Simulation summary

formula; symmetry; system; method; remark; result; expt.
Mn4GaGe3; R3; -; r2SCAN meta-GGA; -; "electronic density of states near the Fermi level (within about 0.4 eV) 0.436 states/eV per atom; spin polarisation in the vicinity of the Fermi level -42.64 %; largest on-site spin moment 2.592 Bohr magnetons"; -
HfTi5C3N3; P4mm; neutral Hf vacancy, 48-atom cell; r2SCAN meta-GGA; -; "average outward displacement of the defect's nearest neighbors 0.019 Å; largest host-atom relaxation distance 0.129 Å"; -
V2CaO5; Pmmn, no. 59; -; DFT (PBEsol); -; "calculated widest gap in the density of states around EF 2.466 eV; calculated energy gap between occupied and unoccupied states 0.437 eV"; -
PtNb; P4/mmm, no. 123; Zr substitutional on Nb, on 1 of 16 sublattice sites; HSE06 hybrid DFT; -; electronic density of states near the Fermi level (within about 0.4 eV) 0.456 states/eV per atom; -
Mo2VTaO11; R3m, no. 160; two-dimensional (2D) nanosheet, 1 ML; r²SCAN+rVV10; doubtful; electron affinity χ 7.37 eV; -
Au2Ag2Pd4Pt; Immm, no. 71; -; r2SCAN meta-GGA; -; "electronic density of states near the Fermi level (within about 0.4 eV) 0.705 states/eV per atom; energy of mixing ΔE_mix (reference states: PtPd4Ag4 and PtPd4Au4, both in space group I4/mmm) -13.56 meV/atom"; -
Nb2PdS6; C2/m; -; HSE06+D3(BJ); -; heat of formation -1.05 eV per atom; -
corundum-type diindium trisulfide; -; Bi substitutional on In, on 1 of 16 sublattice sites; GW (G₀W₀@r²SCAN); -; "calculated widest gap in the density of states around EF 1.337 eV; calculated energy gap between occupied and unoccupied states 1.337 eV"; undoped In2S3 (I41/amd): band gap = 2.1 eV
Hf4Se; -; film, in (100) orientation,, around 8 Å in thickness; r2SCAN meta-GGA; -; calculated Eg 0.00 eV; -
KAg2SbSe4; I-42m; (100) surface, 17.5 Å film; HSE06 hybrid DFT; doubtful: the cells may differ in a second way, such as a distortion that only some of them made, so their differences needn't come from the stated change; calculated smallest direct gap 1.375 eV; -
Te2As2S; R-3m; sheet, 1 layer; r²SCAN+rVV10; -; electron affinity χ 3.88 eV; -
Mo4C3; R3m, no. 160; neutral missing Mo atom (site 2 of 4), 28-atom simulation cell, Mo-rich chemical potentials; DFT (PBEsol); -; energy of formation 2.48 eV; -
Ti8ZnSb2; C2/m; (001) surface, 19.1 Å film; r2SCAN meta-GGA; -; "average nearest-neighbour interatomic distance 2.775 Å; distance between the top and bottom atomic planes of the slab 18.16 Å; smallest interatomic separation 2.713 Å"; -
Ga2Ta3N (001); P4_132, no. 213; 7.0 Å thick film; r2SCAN meta-GGA; -; electronic density of states near the Fermi level (within about 0.2 eV) 0.496 states/eV per atom; -
In6AuPd5; P2/m, no. 10; neutral interstitial C, simulation box of 24 atoms; HSE06 hybrid DFT; -; electronic density of states near the Fermi level (within about 0.4 eV) 0.218 states/eV per atom; -
In7GeN6As2; Pmm2, no. 25; two widely spaced dopants; r2SCAN meta-GGA; -; d_min(Ge–Ge) 5.194 Å; -
L12 Pd3Fe (311); Pm-3m, no. 221; 5.8 Å thick film; HSE03; doubtful: the cells may be in different spin or electronic states, so their differences needn't come from the stated change; electron work function 4.49 eV; -
TiHf2GeO8; Pmmm, no. 47; neutral missing Hf atom (site 1 of 2), supercell size: 36 atoms, reference: pure elements; r²SCAN+D3(BJ); -; energy of formation 17.25 eV; -
Ir4MgSr2Ge3; P-4m2, no. 115; neutral interstitial C, simulation box of 30 atoms; optB88-vdW; -; electronic density of states near the Fermi level (within about 0.4 eV) 0.395 states/eV per atom; -
Pt3MnO6; Cmmm, no. 65; -; r2SCAN meta-GGA; not the ground state; "a-axis lattice constant 7.142 Å; b-axis length 10.02 Å; cell parameter along the c axis 3.187 Å"; -
NiScLaS3; P2_1/m, no. 11; neutral missing Ni atom, simulation box of 24 atoms; HSE06 hybrid DFT; doubtful; "net spin magnetisation per cell 0.500 Bohr magnetons; largest on-site spin moment 0.298 Bohr magnetons"; -
Ni3Co8Fe (10-10); P-31m, no. 162; 11.1 Å thick film; PET-OMat-S (machine-learned potential); -; E_surf 2.51 J/m^2; -
Cu2GeSSe2 (100); Cmc2_1, no. 36; 17.3 Å thick film; vdW-DF2; doubtful: it includes the strain energy of another functional's geometry; E_surf 0.22 J/m^2; -
Al5PtIr4; P4/mmm, no. 123; -; PET-OMAD-S (machine-learned potential); doubtful: it relaxed to a cell whose proportions differ from the given one's by over 8%; "Voigt–Reuss–Hill shear modulus 86.35 GPa; Young's modulus (Voigt–Reuss–Hill average) 229.0 GPa; elastic stiffness c11 286.4 GPa; elastic stiffness c12 182.2 GPa; elastic stiffness c13 186.8 GPa; elastic stiffness c33 292.3 GPa"; -
Zr2Ti3Si4; P21/c; Ga substituting for Si (next to 1 Si, 5 Ti and 3 Zr), 1 in 16; HSE06 hybrid DFT; -; electronic density of states near the Fermi level (within about 0.4 eV) 0.478 states/eV per atom; -
PtSTe; Pm; Se substituting for S (site 3 of 4), 1 in 16; rMS-RPBEl; -; electronic density of states near the Fermi level (within about 0.4 eV) 0.327 states/eV per atom; -
ordered Hf0.25Zr0.125Ti0.625N; R3m, no. 160; Cr substitutional on Ti (site 4 of 5), doped with 6.67% chromium; r2SCAN meta-GGA; -; "electronic density of states near the Fermi level (within about 0.4 eV) 0.361 states/eV per atom; spin polarisation in the vicinity of the Fermi level -0.54 %; net spin magnetisation per cell 2.423 Bohr magnetons; largest on-site spin moment 2.463 Bohr magnetons"; -
chalcopyrite copper aluminum selenide; I-42d, no. 122; Mn substitutional on Al, on 1 of 8 sublattice sites; DFT (PBEsol); -; "net spin magnetisation per cell 4 Bohr magnetons; largest on-site spin moment 3.842 Bohr magnetons"; -
Pb2AcNaS4; I4/mmm, no. 139; Cd substitutional on Na, on 1 of 4 sublattice sites; r2SCAN meta-GGA; -; "a-axis lattice constant 5.988 Å; cell parameter along the c axis 11.95 Å; average bond length at the dopant site (6 nearest neighbors) 2.876 Å; relative change in mean atomic volume -0.191 %"; -
ordered Mg0.5Zn0.5Sc2O4; R3m, no. 160; B substitutional on Zn, on 1 of 4 sublattice sites; DFT (PBEsol); -; substitutional energy 1.43 eV; -
Sb4AsTe7; P-3m1, no. 164; P substitutional on As, on 1 of 4 sublattice sites; rVV10; -; "a-axis lattice constant 4.431 Å; cell parameter along the c axis 23.21 Å; average bond length at the dopant site (6 nearest neighbors) 2.965 Å; relative change in mean atomic volume -0.431 %"; -
D0a Pt3Nb (100); -; 9.1 Å thick film; r2SCAN meta-GGA; -; E_surf 1.96 J/m^2; -